1. gas-phase dissociative electron attachment e⁻ + SiEtCl → SiCl⁻ + C2H5: PBE0-D3(BJ)//ωB97X-D3(BJ) (remark: not checked against measurements) thermochemical threshold energy at 0 K 1.54 eV
2. gas-phase dissociative ionization e⁻ + PH(NHMe)2 → P(NHMe)2⁺ + H + 2 e⁻: CCSD(T)//ωB97X-D3(BJ) (remark: not checked against measurements) thermochemical threshold energy at 0 K 8.82 eV
3. gas-phase dissociative electron attachment e⁻ + InH2(OiPr) → InH2 + OiPr⁻: ωB97M-V//ωB97X-D3(BJ) (remark: not checked against measurements) thermochemical threshold energy at 0 K 1.66 eV
4. gas-phase dissociative ionization e⁻ + pyrrole → C4H4N⁺ (SMILES C1=C[N]C=C1) + H + 2 e⁻: PBE0-D3(BJ)//ωB97X-D3(BJ) (remark: a ground state's spin is unsure) thermochemical threshold energy at 0 K 13.21 eV
5. the gas-phase dissociative electron attachment e⁻ + P(SiH3) → P + SiH3⁻: ωB97M-V//ωB97X-D3(BJ) (remark: not checked against measurements) thermochemical threshold energy at 0 K 1.27 eV
6. gas-phase ion-pair formation e⁻ + Al(tBu) → Al⁺ + tBu⁻ + e⁻: PBE0-D3(BJ)//ωB97X-D3(BJ) (remark: not checked against measurements) thermochemical threshold energy at 0 K 8.62 eV
7. electron-induced dipolar dissociation of gaseous MoHCl into Cl⁻ and MoH⁺: PBE0-D3(BJ)//ωB97X-D3(BJ) (remark: not checked against measurements) thermochemical threshold energy at 0 K 8.04 eV
8. electron-induced dipolar dissociation of gaseous MnF2 into F⁻ and MnF⁺: PBE0-D3(BJ)//ωB97X-D3(BJ) (remark: not checked against measurements) thermochemical threshold energy at 0 K 10.25 eV
9. dissociative electron capture by gaseous SiHBrI to give SiHBr + I⁻: ωB97M-V//ωB97X-D3(BJ) (remark: not checked against measurements) thermochemical threshold energy at 0 K -1.22 eV
10. gas-phase ion-pair formation e⁻ + NbCl4(NHMe) → NbCl3(NHMe)⁺ + Cl⁻ + e⁻: r2SCAN-D4//ωB97X-D3(BJ) (remark: not checked against measurements) thermochemical threshold energy at 0 K 6.67 eV
11. gas-phase dissociative ionization e⁻ + Sb(OMe) → Sb⁺ + OCH3 + 2 e⁻: B2GP-PLYP-D3(BJ)//ωB97X-D3(BJ) (remark: not checked against measurements; an atom's spin-orbit lowering may be too small) thermochemical threshold energy at 0 K 11.12 eV
12. gas-phase dissociative ionization e⁻ + Ti(vinyl)(OMe)3 → Ti(OMe)3⁺ + C2H3 + 2 e⁻: ωB97M-V//ωB97X-D3(BJ) (remark: not checked against measurements) thermochemical threshold energy at 0 K 9.43 eV
13. gas-phase dissociative electron attachment e⁻ + Ni(EtCp)H → NiH + EtCp⁻: B2GP-PLYP-D3(BJ)//ωB97X-D3(BJ) (remark: not checked against measurements; spin-contaminated) thermochemical threshold energy at 0 K 1.36 eV
14. gas-phase ion-pair formation e⁻ + TiCp2Cl → TiCp2⁺ + Cl⁻ + e⁻: B2GP-PLYP-D3(BJ)//ωB97X-D3(BJ) (remark: not checked against measurements) thermochemical threshold energy at 0 K 6.58 eV
15. gas-phase dissociative electron attachment e⁻ + Hf(tBu)Cl3 → Hf(tBu)Cl2⁻ + Cl: B2GP-PLYP-D3(BJ)//ωB97X-D3(BJ) (remark: not checked against measurements) thermochemical threshold energy at 0 K 4.52 eV
16. gas-phase dissociative electron attachment e⁻ + SnMe3(CF3) → SnMe3 + CF3⁻: r2SCAN-D4//ωB97X-D3(BJ) (remark: not checked against measurements) thermochemical threshold energy at 0 K 1.28 eV
17. dissociative electron capture by gaseous SeOF4 to give SeOF3 + F⁻: CCSD(T)//ωB97X-D3(BJ) (remark: not checked against measurements) thermochemical threshold energy at 0 K -0.07 eV
18. gas-phase reaction e + MoH2Cl3 → MoHCl3 + H⁺ + 2e: CCSD(T)//ωB97X-D3(BJ) (remark: not checked against measurements) thermochemical threshold energy at 0 K 15.52 eV
19. gas-phase dissociative electron attachment e⁻ + MoMe(CO) → Mo(CO) + CH3⁻: PBE0-D3(BJ)//ωB97X-D3(BJ) (remark: not checked against measurements) thermochemical threshold energy at 0 K 2.61 eV
20. electron-induced dipolar dissociation of gaseous RhFCl2 into Cl⁻ and RhFCl⁺: r2SCAN-D4//ωB97X-D3(BJ) (remark: not checked against measurements; a ground state's spin is unsure) thermochemical threshold energy at 0 K 9.25 eV
21. gas-phase reaction e + IrOBr2 → IrBr2 + O⁺ + 2e: B2GP-PLYP-D3(BJ)//ωB97X-D3(BJ) (remark: not checked against measurements) thermochemical threshold energy at 0 K 18.33 eV
22. reaction AsF2Br(g) + e⁻ → AsFBr⁺(g) + F(g) + 2e⁻: B2GP-PLYP-D3(BJ)//ωB97X-D3(BJ) (remark: not checked against measurements) thermochemical threshold energy at 0 K 13.28 eV
23. the gas-phase ion-pair formation e⁻ + SnHMe3 → SnHMe2⁺ + CH3⁻ + e⁻: ωB97M-V//ωB97X-D3(BJ) (remark: not checked against measurements) thermochemical threshold energy at 0 K 9.57 eV
24. gas-phase electron-impact dissociative ionization e + Os(OH)2 → Os(OH)⁺ + OH + 2e: ωB97M-V//ωB97X-D3(BJ) (remark: not checked against measurements; a ground state's spin is unsure) thermochemical threshold energy at 0 K 12.71 eV
25. the gas-phase dissociative ionization e⁻ + PtF3 → PtF2⁺ + F + 2 e⁻: r2SCAN-D4//ωB97X-D3(BJ) (remark: not checked against measurements) thermochemical threshold energy at 0 K 13.82 eV
26. gas-phase ion-pair formation e⁻ + Rh(Me-amd)(C2H4)2 → Rh(C2H4)2⁺ + Me-amd⁻ + e⁻, Me-amd: N,N'-dimethylacetamidinato: r2SCAN-D4//ωB97X-D3(BJ) (remark: not checked against measurements; a ground state's spin is unsure) thermochemical threshold energy at 0 K 8.52 eV
27. gas-phase dissociative electron attachment e⁻ + LaCp3 → LaCp2 + Cp⁻: PBE0-D3(BJ)//ωB97X-D3(BJ) (remark: not checked against measurements) thermochemical threshold energy at 0 K 2.36 eV
28. electron-induced dipolar dissociation of gaseous RuOBr into O⁻ and RuBr⁺: r2SCAN-D4//ωB97X-D3(BJ) (remark: not checked against measurements; a ground state's spin is unsure) thermochemical threshold energy at 0 K 11.61 eV
29. electron-induced dipolar dissociation of gaseous SO2(OH) into O⁻ and SO(OH)⁺: CCSD(T)//ωB97X-D3(BJ) (remark: not checked against measurements) thermochemical threshold energy at 0 K 11.09 eV
30. the gas-phase dissociative ionization e⁻ + CH3CF2CH3 → CH3CF2 + CH3⁺ + 2 e⁻, parent molecule: 2,2-difluoropropane: r2SCAN-D4//ωB97X-D3(BJ) thermochemical threshold energy at 0 K 13.84 eV
31. the gas-phase ion-pair formation e⁻ + SiH(OMe)3 → SiH(OMe)2⁺ + OCH3⁻ + e⁻: CCSD(T)//ωB97X-D3(BJ) (remark: not checked against measurements) thermochemical threshold energy at 0 K 10.08 eV
32. reaction GeHCl2(g) + e⁻ → GeCl2⁺(g) + H(g) + 2e⁻: CCSD(T)//ωB97X-D3(BJ) (remark: not checked against measurements) thermochemical threshold energy at 0 K 11.45 eV